Calculated properties

am-InGaZnO4, In atom (with a share of the trapped electrons; neighbours O at 2.10, 2.12 and 2.15 Å; nearest metal Ga at 3.12 Å; 1.69 Å from the defect) at an O vacancy (charge 0; the missing O was bonded to 3 In and 1 Ga; nearest metals In at 1.7 Å, In at 2.2 Å, Ga at 2.2 Å, In at 2.3 Å and Ga at 3.5 Å) | r2SCAN (remark: such values missed their lab check, which had only other elements; a learned potential made the glass; it may ionize in a larger cell) | quadrupole coupling C_Q of ¹¹⁵In 159 MHz | field-gradient asymmetry η 0.36